Relaxed structures from a DFT study of interstitial O near the interface of amorphous Al2O3 on amorphous In3GaZn2O8

They can include metastable forms and reference structures, such as a clean host or a free molecule. Learned potentials proposed many of the starting structures, and made any amorphous part.

A periodic cell (Al52Ga10In30O159Zn20), relaxed in r2SCAN:
271
Lattice="11 0 0 0 11 0 0 0 26.1985" pbc="T T T"
O 7.546 9.451 0.243
O 0.334 10.057 0.215
In 8.232 3.505 0.384
In 2.545 3.708 0.622
O 5.526 7.147 0.63
Zn 6.949 0.219 0.796
Zn 3.596 0.293 0.773
Ga 5.712 5.247 1.05
O 9.219 5.162 1.011
O 5.969 3.174 1.123
In 3.463 7.432 1.141
In 9.398 9.101 1.093
O 1.315 7.724 1.177
O 3.828 5.195 1.415
In 0.071 6.031 1.38
Zn 0.036 2.325 1.61
O 9.163 2.229 1.704
O 3.263 9.638 1.769
O 3.268 1.989 1.892
Zn 1.321 9.71 1.985
O 1.03 3.904 2.217
O 5.85 0.075 2.401
O 9.45 7.465 2.403
O 0.855 0.739 2.603
O 8.845 10.505 2.578
In 5.337 2.071 2.74
O 6.525 5.62 2.736
Zn 8.441 5.722 2.706
O 3.958 7.197 3.222
Zn 4.049 5.095 3.429
Ga 2.343 1.537 3.486
Zn 8.856 2.72 3.528
Ga 10.302 0.046 3.561
O 0.57 6.454 3.613
In 4.237 9.451 3.619
O 0.211 9.386 3.656
O 7.157 1.946 3.935
O 9.424 4.504 4.034
O 4.708 3.455 4.1
Ga 10.183 7.67 4.12
In 7.231 10.706 4.147
In 0.652 4.365 4.216
O 6.115 8.934 4.234
O 3.543 0.371 4.299
Zn 2.317 7.061 4.35
In 6.288 6.882 4.527
O 10.036 1.504 4.602
O 1.735 2.562 4.895
O 2.607 5.215 4.862
O 8.472 7.115 4.988
O 2.91 8.696 5.232
Zn 1.132 9.418 5.409
In 6.232 2.897 5.579
O 8.834 10.181 5.55
O 6.708 5.019 5.651
O 10.813 8.006 5.912
O 6.295 0.512 5.986
In 8.789 5.05 6.024
Zn 4.26 0.606 6.083
O 10.909 4.524 6.206
O 5.089 6.97 6.291
In 2.908 3.973 6.446
In 9.114 1.091 6.456
Zn 1.103 1.549 6.485
O 4.458 2.5 6.606
O 8.066 2.996 6.71
In 8.821 8.425 6.805
O 1.112 10.642 6.834
In 3.875 8.334 7.161
O 0.829 4.862 7.319
Zn 5.754 5.495 7.322
Zn 0.316 6.733 7.345
O 10.577 1.97 7.542
O 9.319 6.418 7.62
O 4.252 10.377 7.644
O 2.148 2.556 7.821
O 1.812 7.902 7.933
O 7.142 8.746 7.99
In 6.408 10.772 7.999
O 4.077 4.749 8.152
Ga 0.934 9.579 8.282
O 8.341 0.554 8.355
In 4.035 2.531 8.737
In 7.78 2.795 8.826
O 10.174 9.174 8.798
O 5.963 1.725 8.906
O 6.785 4.852 8.882
In 0.399 3.116 9.039
Zn 8.592 5.619 9.25
O 4.367 8.094 9.28
O 9.422 3.888 9.679
Zn 2.306 7.566 9.857
O 1.794 9.759 9.903
In 3.949 10.154 9.927
In 6.564 8.203 9.951
In 9.291 0.102 10.133
O 3.313 1.127 10.124
In 4.82 5.219 10.094
O 6.082 10.248 10.194
O 10.827 1.435 10.394
O 1.869 3.754 10.384
O 8.508 7.218 10.404
Ga 10.159 8.08 10.358
O 0.539 6.928 10.589
Zn 1.478 0.549 10.685
O 4.682 3.27 10.743
O 7.967 1.68 10.85
Zn 5.987 1.642 10.933
O 3.212 6.349 11.082
O 6.029 6.512 11.171
O 9.85 9.546 11.518
Ga 3.033 2.751 11.572
In 9.28 2.947 11.804
In 1.45 5.315 11.833
O 3.743 9.55 12.038
Zn 7.897 6.375 12.14
In 4.505 7.499 12.326
O 2.099 1.323 12.364
O 10.856 4.032 12.412
O 7.973 4.519 12.58
O 5.317 1.252 12.697
O 6.266 8.603 12.662
O 2.923 4.098 12.841
Zn 5.525 10.372 12.812
O 10.007 1.417 13.304
Ga 9.92 8.985 13.295
O 8.709 7.574 13.482
Ga 0.822 1.454 13.625
O 0.622 8.395 13.723
In 2.45 9.493 13.655
O 0.92 5.678 14.014
O 3.396 7.548 14.017
Al 10.957 4.242 14.14
Ga 5.885 2.082 14.209
O 5.684 3.927 14.236
Al 7.541 4.224 14.268
Zn 3.846 4.513 14.367
O 7.691 2.428 14.491
In 7.14 8.513 14.576
O 1.294 10.96 14.596
O 0.923 2.905 14.744
O 6.343 10.454 14.68
O 9.398 9.929 14.822
Al 0.751 7.105 14.94
O 9.443 4.513 15.015
In 9.131 1.085 15.213
O 7.28 5.72 15.34
O 3.057 9.404 15.73
O 5.232 1.584 15.927
O 4.04 5.782 15.905
Al 8.969 5.979 15.947
O 10.205 7.264 15.852
Al 3.632 7.652 15.859
O 5.613 7.694 15.935
O 1.911 6.904 16.226
Al 6.132 0.074 16.291
O 2.995 3.54 16.29
Al 9.759 8.967 16.31
Al 1.81 10.538 16.283
Al 5.765 5.863 16.378
Al 1.218 2.659 16.5
O 8.074 8.469 16.625
O 10.38 2.07 16.694
Al 2.365 5.209 16.695
O 7.817 0.401 16.794
O 2.047 1.16 16.889
O 0.273 9.733 16.948
Al 4.527 2.882 16.954
O 0.634 4.328 17.052
O 5.727 4.192 17.212
Al 9.767 3.588 17.398
O 5.482 9.86 17.397
O 8.877 5.171 17.525
Al 6.525 8.289 17.485
O 8.027 2.895 17.83
O 3.842 7.767 17.867
O 6.605 6.423 17.96
Al 7.252 4.469 18.108
O 2.575 10.275 18.227
Al 7.901 1.239 18.345
Al 4.072 9.421 18.348
O 4.195 2.053 18.455
O 2.534 5.321 18.451
Al 2.531 1.156 18.716
Al 0.816 9.637 18.685
O 1.415 2.591 18.826
Al 2.692 6.981 18.951
Al 1.088 4.392 19.081
O 6.453 0.626 19.169
O 10.178 3.51 19.191
O 1.31 8.019 19.172
O 6.802 8.57 19.244
O 10.13 9.111 19.283
O 9.307 0.903 19.373
Al 10.867 1.871 19.546
O 0.018 5.775 19.454
O 0.763 0.223 19.573
Al 7.188 6.838 19.688
O 7.476 4.768 19.866
Al 10.641 7.459 19.918
Al 5.059 1.577 19.965
Al 9.411 5.06 19.96
O 8.898 6.833 20.043
O 4.506 9.391 20.144
Al 6.355 10.024 20.287
Al 9.455 10.373 20.27
O 3.333 0.915 20.404
O 3.401 6.81 20.556
O 1.811 4.335 20.904
O 5.904 6.425 20.869
O 5.892 2.868 20.961
O 7.946 10.229 21.076
O 0.406 1.919 21.288
Al 6.112 4.67 21.311
Al 4.794 7.796 21.305
O 5.547 0.398 21.388
Al 0.923 0.206 21.476
Al 3.769 10.517 21.479
O 9.808 4.652 21.64
Al 2.914 5.52 21.645
O 0.123 7.449 21.635
O 2.056 9.844 21.555
O 10.382 10.414 21.75
O 6.132 8.813 21.978
Al 1.349 3.111 22.088
O 4.335 4.595 22.2
Al 6.479 1.709 22.29
Al 1.676 8.168 22.398
Al 0.082 5.768 22.535
O 3.591 8.275 22.602
O 8.144 2.284 22.683
Al 7.529 9.578 22.659
O 7.155 4.859 22.824
O 1.858 6.315 22.815
O 2.741 2.417 22.998
Al 8.787 4.082 22.972
O 0.614 4.052 23.337
O 3.96 10.919 23.293
O 0.993 0.428 23.439
Al 10.412 9.983 23.439
Al 4.116 3.412 23.503
O 8.944 8.887 23.48
O 7.012 0.08 23.58
O 5.562 2.398 23.678
O 9.794 5.887 23.787
Al 2.632 0.865 23.883
O 0.717 8.811 23.875
O 4.961 6.42 24.092
Al 8.496 1.464 24.248
Al 6.513 5.753 24.235
Al 4.097 7.887 24.229
Al 5.385 10.78 24.348
Al 9.205 7.371 24.438
O 9.802 0.303 24.572
O 9.31 3.347 24.597
O 5.343 9.081 24.827
O 7.51 7.102 24.855
Al 0.036 3.839 24.963
Al 0.51 0.588 25.349
O 3.975 3.375 25.286
O 2.78 8.029 25.373
O 2.33 0.593 25.558
O 7.43 1.764 25.648
Al 5.652 2.566 25.578
O 6.56 4.597 25.57
Al 0.993 8.404 25.639
O 5.155 0.747 25.822
O 10.234 7.753 25.817
Al 6.503 8.194 25.841
O 0.44 2.313 25.85
O 0.989 4.946 25.958

A periodic cell (Al52Ga10In30O159Zn20), relaxed in r2SCAN:
271
Lattice="11 0 0 0 11 0 0 0 26.1985" pbc="T T T"
O 7.58 9.448 0.159
O 0.333 10.02 0.191
In 8.238 3.512 0.412
In 2.58 3.727 0.642
O 5.562 7.173 0.621
Zn 3.598 0.296 0.743
Zn 7.061 0.208 0.783
Ga 5.762 5.287 1.02
In 9.402 9.022 1.034
O 6.006 3.175 1.085
In 3.478 7.441 1.119
O 9.23 5.11 1.171
O 1.31 7.689 1.156
O 3.883 5.212 1.389
In 0.104 5.979 1.452
Zn 0.059 2.422 1.621
O 9.188 2.224 1.721
O 3.267 9.649 1.724
O 3.285 1.995 1.86
Zn 1.34 9.671 1.949
O 5.881 0.023 2.339
O 1.05 3.974 2.279
O 9.477 7.446 2.4
O 0.885 0.774 2.506
O 8.822 10.466 2.461
In 5.397 2.011 2.656
O 6.51 5.592 2.759
Zn 8.458 5.713 2.859
O 3.957 7.276 3.178
Ga 10.32 0.054 3.347
Zn 4.186 5.035 3.366
Ga 2.354 1.564 3.46
Zn 8.872 2.705 3.552
O 0.226 9.415 3.62
In 4.2 9.424 3.604
O 0.58 6.478 3.673
O 7.171 1.895 3.931
O 4.696 3.315 4.025
Ga 10.191 7.709 4.117
In 7.21 10.659 4.088
O 9.486 4.441 4.218
O 6.078 8.918 4.241
O 3.469 0.319 4.284
In 0.696 4.418 4.356
Zn 2.373 7.024 4.35
O 9.978 1.359 4.509
In 6.301 6.876 4.56
O 2.844 5.2 4.731
O 1.714 2.548 4.879
O 8.476 7.082 4.937
O 2.846 8.696 5.264
Zn 1.102 9.517 5.406
In 6.079 2.84 5.542
O 6.705 4.982 5.643
O 8.677 10.102 5.563
O 10.757 8.117 5.914
O 6.208 0.499 5.96
Zn 4.191 0.56 6.063
In 8.782 4.807 6.175
In 8.956 1.034 6.314
O 5.112 6.975 6.325
O 0.821 4.969 6.416
Zn 1.142 1.599 6.531
In 2.778 4.094 6.488
O 4.256 2.475 6.595
O 10.408 2.563 6.592
O 7.808 2.853 6.69
In 8.774 8.331 6.769
O 0.913 10.723 6.887
Zn 0.381 6.647 7.077
In 3.837 8.306 7.155
Zn 5.754 5.456 7.305
O 9.347 6.312 7.584
O 4.233 10.349 7.64
O 9.995 3.39 7.722
O 1.946 2.673 7.937
O 1.751 7.866 7.922
O 7.159 8.776 7.989
In 6.426 10.803 7.969
O 4.058 4.736 8.153
O 8.426 0.634 8.319
Ga 0.866 9.543 8.283
In 3.981 2.52 8.706
In 7.825 2.804 8.846
O 5.964 1.74 8.89
O 6.799 4.853 8.867
O 10.129 9.163 8.857
In 0.341 3.195 9.306
Zn 8.603 5.619 9.284
O 4.373 8.049 9.264
Zn 2.24 7.54 9.856
In 6.548 8.182 9.903
O 1.808 9.691 9.877
In 3.958 10.11 9.884
O 10.919 1.251 9.998
O 9.308 3.933 10.014
In 9.259 0.062 10.15
O 3.351 1.09 10.085
In 4.785 5.229 10.082
O 6.095 10.242 10.169
O 8.484 7.227 10.419
Ga 10.143 8.072 10.396
O 1.868 3.84 10.484
Zn 1.536 0.508 10.629
O 4.65 3.271 10.728
O 0.504 6.911 10.674
Zn 5.957 1.582 10.884
O 7.974 1.625 10.896
O 3.178 6.356 11.094
O 6.01 6.51 11.159
Ga 3.043 2.801 11.614
O 9.853 9.548 11.557
In 1.412 5.351 11.948
In 9.094 2.994 12.002
O 3.744 9.552 12.024
Zn 7.851 6.435 12.166
O 2.044 1.373 12.29
In 4.494 7.493 12.316
O 10.817 3.969 12.509
O 5.311 1.25 12.68
O 7.925 4.613 12.727
O 6.255 8.588 12.688
Zn 5.515 10.363 12.801
O 2.924 4.123 12.897
O 10.005 1.375 13.289
Ga 9.918 8.993 13.327
O 8.704 7.587 13.524
Ga 0.821 1.467 13.612
In 2.448 9.464 13.64
O 0.614 8.385 13.751
O 3.389 7.529 14.013
O 0.872 5.673 14.072
Ga 5.896 2.033 14.21
Al 10.944 4.216 14.235
O 5.663 3.877 14.32
O 7.719 2.421 14.43
Al 7.469 4.227 14.372
Zn 3.839 4.482 14.435
In 7.133 8.538 14.595
O 1.323 10.965 14.557
O 6.346 10.489 14.677
O 0.934 2.874 14.778
O 9.399 9.934 14.852
Al 0.734 7.114 14.985
In 9.157 1.081 15.226
O 9.463 4.458 15.21
O 7.277 5.705 15.425
O 3.073 9.405 15.71
O 5.255 1.587 15.943
O 4.038 5.794 15.927
O 10.202 7.273 15.901
Al 3.635 7.657 15.858
O 5.616 7.701 15.941
Al 8.954 6.009 16.034
O 1.917 6.919 16.241
Al 6.144 0.078 16.306
O 3.011 3.548 16.297
Al 9.758 8.98 16.345
Al 1.828 10.541 16.254
Al 5.746 5.881 16.434
Al 1.239 2.651 16.547
O 8.073 8.46 16.638
O 10.395 2.06 16.715
Al 2.362 5.218 16.701
O 7.833 0.404 16.791
O 2.087 1.149 16.866
O 0.294 9.743 16.926
Al 4.538 2.885 16.965
O 0.646 4.352 17.017
Al 9.769 3.632 17.317
O 5.714 4.207 17.255
O 5.49 9.861 17.398
Al 6.524 8.295 17.501
O 8.881 5.218 17.62
O 8.029 2.919 17.774
O 3.852 7.77 17.866
O 6.59 6.442 17.988
Al 7.248 4.475 18.133
O 2.59 10.272 18.216
Al 7.909 1.268 18.331
Al 4.081 9.422 18.351
O 4.197 2.051 18.458
O 2.536 5.326 18.453
Al 2.538 1.148 18.706
O 1.425 2.604 18.75
Al 0.832 9.648 18.663
Al 2.692 6.989 18.947
O 6.461 0.65 19.15
O 10.197 3.527 19.137
Al 1.082 4.403 19.071
O 1.313 8.032 19.16
O 10.131 9.128 19.243
O 6.812 8.587 19.251
O 9.312 0.921 19.353
O 0.028 5.797 19.431
O 0.78 0.244 19.526
Al 10.87 1.886 19.494
Al 7.191 6.856 19.707
O 7.473 4.768 19.879
Al 9.415 5.073 19.907
Al 10.642 7.476 19.901
Al 5.065 1.588 19.969
O 8.902 6.848 20.037
O 4.512 9.398 20.138
Al 9.455 10.387 20.244
Al 6.359 10.041 20.285
O 3.322 0.927 20.403
O 3.407 6.817 20.546
O 1.812 4.335 20.884
O 5.908 6.432 20.878
O 5.905 2.867 20.965
O 7.951 10.257 21.062
O 0.425 1.933 21.236
Al 6.12 4.668 21.311
Al 4.8 7.804 21.3
Al 0.942 0.22 21.434
O 5.547 0.406 21.369
O 2.061 9.843 21.52
Al 3.771 10.524 21.468
O 9.825 4.652 21.588
Al 2.92 5.519 21.628
O 0.125 7.461 21.614
O 10.401 10.426 21.708
O 6.144 8.825 21.963
Al 1.349 3.115 22.073
O 4.338 4.597 22.188
Al 6.505 1.701 22.3
Al 1.679 8.174 22.376
Al 0.081 5.77 22.489
O 3.593 8.278 22.59
Al 7.537 9.602 22.647
O 8.168 2.31 22.683
O 7.163 4.868 22.815
O 1.853 6.313 22.789
O 2.739 2.434 22.996
Al 8.818 4.138 22.964
O 0.601 4.052 23.32
O 3.957 10.931 23.273
O 0.994 0.434 23.395
O 8.967 8.918 23.441
Al 10.443 10.016 23.405
O 6.991 0.094 23.547
Al 4.125 3.42 23.5
O 5.577 2.414 23.671
O 9.755 5.884 23.713
Al 2.623 0.87 23.861
O 0.729 8.818 23.85
O 4.96 6.413 24.089
Al 6.523 5.767 24.216
Al 4.093 7.881 24.215
Al 8.561 1.537 24.254
Al 5.381 10.783 24.332
Al 9.207 7.387 24.37
O 9.823 0.322 24.556
O 9.328 3.369 24.605
O 7.511 7.134 24.791
O 5.326 9.084 24.806
Al 0.068 3.811 24.959
O 3.995 3.384 25.283
Al 0.514 0.572 25.369
O 2.775 8.003 25.354
O 2.325 0.576 25.53
O 7.462 1.764 25.639
Al 5.663 2.542 25.562
O 6.62 4.65 25.578
Al 0.988 8.368 25.612
O 5.162 0.751 25.802
O 10.239 7.71 25.758
Al 6.508 8.209 25.797
O 0.441 2.298 25.854
O 0.993 4.92 25.971

A periodic cell (Al52Ga10In30O159Zn20), relaxed in r2SCAN:
271
Lattice="11 0 0 0 11 0 0 0 26.1985" pbc="T T T"
O 7.603 9.447 0.211
O 0.356 10.04 0.215
In 8.265 3.507 0.398
In 2.598 3.746 0.632
O 5.589 7.17 0.613
Zn 6.989 0.2 0.743
Zn 3.598 0.308 0.739
Ga 5.776 5.287 0.999
O 6.026 3.179 1.089
O 9.235 5.157 1.084
In 3.512 7.463 1.129
In 9.436 9.073 1.094
O 1.341 7.701 1.173
O 3.906 5.222 1.395
In 0.121 5.994 1.43
Zn 0.1 2.394 1.617
O 9.227 2.228 1.697
O 3.289 9.668 1.732
O 3.308 2.004 1.852
Zn 1.363 9.692 1.983
O 1.067 3.983 2.244
O 5.907 0.012 2.367
O 9.5 7.459 2.438
O 0.904 0.774 2.555
O 8.898 10.484 2.574
In 5.431 2.003 2.659
O 6.52 5.589 2.754
Zn 8.461 5.742 2.768
O 4.064 7.327 3.171
Zn 4.299 4.99 3.355
Ga 10.377 0.07 3.493
Ga 2.402 1.56 3.459
Zn 8.935 2.683 3.528
In 4.295 9.467 3.587
O 0.645 6.498 3.682
O 0.271 9.41 3.667
O 7.232 1.907 3.914
O 4.737 3.268 4.051
O 9.549 4.454 4.084
In 7.281 10.706 4.142
Ga 10.231 7.685 4.154
O 3.51 0.323 4.287
In 0.78 4.433 4.308
Zn 2.474 7.039 4.313
O 6.167 8.95 4.272
O 10.082 1.456 4.608
In 6.309 6.904 4.566
O 2.936 5.215 4.679
O 1.769 2.559 4.864
O 8.51 7.027 5.002
O 2.928 8.691 5.263
Zn 1.18 9.477 5.426
In 6.177 2.788 5.559
O 6.638 4.956 5.616
O 8.789 10.202 5.607
In 8.708 4.886 5.946
O 6.228 0.515 5.958
O 10.779 8.082 5.953
Zn 4.197 0.587 6.072
In 2.903 4.042 6.409
O 0.942 4.859 6.372
O 5.197 7.008 6.365
In 9.174 1.091 6.476
Zn 1.096 1.637 6.492
O 4.376 2.484 6.606
O 7.978 2.937 6.701
In 8.815 8.489 6.835
Zn 0.646 6.607 6.943
O 0.938 10.705 6.866
In 3.898 8.325 7.175
O 10.512 2.365 7.323
Zn 5.773 5.451 7.334
O 9.878 5.701 7.469
O 4.226 10.378 7.65
O 8.725 6.588 7.846
O 2.073 2.644 7.865
O 1.815 7.876 7.898
O 7.131 8.832 8.04
In 6.39 10.809 7.98
O 4.053 4.773 8.136
Ga 0.873 9.529 8.259
O 8.357 0.603 8.371
In 3.975 2.528 8.718
In 7.741 2.764 8.837
O 10.124 9.141 8.812
O 5.915 1.71 8.903
O 6.702 4.747 8.946
In 0.314 3.067 9.085
O 4.366 8.09 9.296
Zn 8.421 5.537 9.513
O 9.339 3.838 9.794
Zn 2.232 7.553 9.853
O 1.774 9.689 9.871
In 3.924 10.138 9.911
In 6.527 8.22 9.964
O 3.271 1.099 10.095
In 4.748 5.208 10.093
In 9.198 0.068 10.2
O 10.82 1.307 10.226
O 6.054 10.272 10.251
O 1.764 3.761 10.413
Ga 10.105 8.052 10.365
O 8.444 7.226 10.51
O 0.485 6.918 10.634
Zn 1.46 0.484 10.658
O 4.598 3.251 10.73
Zn 5.909 1.598 10.921
O 7.908 1.646 10.907
O 3.147 6.341 11.075
O 5.973 6.498 11.164
O 9.812 9.523 11.542
Ga 2.957 2.756 11.563
In 9.152 2.96 11.9
In 1.375 5.314 11.86
O 3.716 9.539 12.03
Zn 7.792 6.435 12.237
O 2.033 1.316 12.325
In 4.454 7.484 12.312
O 10.782 4.004 12.461
O 7.91 4.565 12.644
O 5.269 1.233 12.702
O 6.238 8.562 12.685
O 2.873 4.096 12.844
Zn 5.513 10.349 12.777
O 9.976 1.381 13.288
Ga 9.897 8.977 13.321
Ga 0.79 1.446 13.617
O 8.685 7.574 13.56
O 0.6 8.387 13.737
In 2.43 9.482 13.651
O 0.874 5.669 14.035
O 3.367 7.539 14.015
Ga 5.863 2.045 14.207
Al 10.925 4.227 14.184
O 5.644 3.891 14.276
Al 7.479 4.215 14.317
Zn 3.809 4.48 14.373
O 7.68 2.415 14.456
In 7.109 8.535 14.602
O 1.284 10.958 14.585
O 6.328 10.475 14.673
O 0.903 2.883 14.75
O 9.386 9.931 14.844
Al 0.73 7.102 14.958
O 9.427 4.48 15.107
In 9.123 1.08 15.218
O 7.255 5.703 15.378
O 3.052 9.404 15.722
O 5.227 1.58 15.939
O 4.022 5.78 15.9
O 10.196 7.263 15.883
Al 3.616 7.65 15.855
O 5.597 7.693 15.943
Al 8.943 5.996 15.978
O 1.901 6.907 16.23
Al 6.124 0.074 16.298
O 2.987 3.537 16.282
Al 9.749 8.967 16.33
Al 1.804 10.537 16.271
Al 5.735 5.865 16.401
Al 1.213 2.651 16.511
O 8.062 8.459 16.637
O 10.373 2.064 16.7
Al 2.353 5.209 16.689
O 7.811 0.401 16.792
O 2.053 1.153 16.879
O 0.273 9.733 16.942
Al 4.518 2.883 16.956
O 0.628 4.335 17.029
O 5.705 4.197 17.234
Al 9.757 3.612 17.353
O 5.479 9.857 17.398
Al 6.512 8.284 17.496
O 8.868 5.198 17.564
O 8.018 2.908 17.798
O 3.837 7.766 17.864
O 6.586 6.427 17.973
Al 7.24 4.475 18.114
O 2.575 10.274 18.224
Al 7.898 1.254 18.335
Al 4.068 9.418 18.348
O 2.53 5.319 18.443
O 4.186 2.053 18.457
Al 2.527 1.153 18.71
Al 0.819 9.639 18.675
O 1.412 2.597 18.791
Al 2.687 6.979 18.947
Al 1.081 4.395 19.07
O 6.45 0.636 19.157
O 10.178 3.519 19.16
O 1.309 8.023 19.168
O 6.802 8.574 19.248
O 10.128 9.116 19.267
O 9.304 0.913 19.36
O 0.021 5.784 19.44
O 0.764 0.232 19.549
Al 10.861 1.88 19.519
Al 7.188 6.843 19.695
O 7.474 4.767 19.868
Al 9.412 5.065 19.931
Al 10.64 7.465 19.911
Al 5.058 1.582 19.965
O 8.899 6.838 20.04
O 4.508 9.392 20.139
Al 6.357 10.031 20.283
Al 9.457 10.383 20.255
O 3.322 0.919 20.405
O 3.407 6.812 20.547
O 1.818 4.336 20.889
O 5.908 6.426 20.874
O 5.904 2.863 20.96
O 7.949 10.244 21.063
O 0.415 1.927 21.261
Al 6.123 4.666 21.305
Al 4.802 7.8 21.298
Al 0.933 0.212 21.448
O 5.547 0.4 21.376
O 2.058 9.841 21.536
Al 3.77 10.516 21.47
O 9.824 4.655 21.612
Al 2.924 5.518 21.633
O 0.129 7.454 21.625
O 10.391 10.423 21.729
O 6.144 8.818 21.969
Al 1.356 3.113 22.072
O 4.345 4.596 22.192
Al 6.506 1.7 22.287
Al 1.683 8.17 22.388
Al 0.091 5.769 22.51
O 3.6 8.28 22.593
Al 7.544 9.586 22.648
O 8.168 2.3 22.678
O 7.171 4.864 22.81
O 1.864 6.315 22.799
O 2.747 2.426 22.993
Al 8.814 4.112 22.966
O 0.62 4.053 23.321
O 3.962 10.922 23.279
O 0.995 0.427 23.41
Al 10.441 10.004 23.422
Al 4.131 3.412 23.495
O 8.969 8.907 23.461
O 7.013 0.089 23.553
O 5.58 2.399 23.667
O 9.79 5.887 23.753
Al 2.628 0.866 23.858
O 0.732 8.811 23.868
O 4.978 6.426 24.087
Al 8.552 1.509 24.245
Al 6.536 5.77 24.21
Al 4.114 7.895 24.218
Al 5.393 10.791 24.325
Al 9.232 7.386 24.408
O 9.826 0.314 24.57
O 9.337 3.357 24.596
O 7.533 7.123 24.809
O 5.36 9.093 24.813
Al 0.074 3.827 24.956
O 4.01 3.389 25.279
Al 0.521 0.582 25.365
O 2.801 8.027 25.365
O 2.336 0.587 25.529
O 7.465 1.768 25.635
Al 5.683 2.564 25.557
O 6.617 4.627 25.555
Al 1.009 8.387 25.634
O 5.181 0.752 25.808
O 0.457 2.309 25.848
O 10.252 7.739 25.803
Al 6.541 8.212 25.805
O 1.014 4.937 25.956
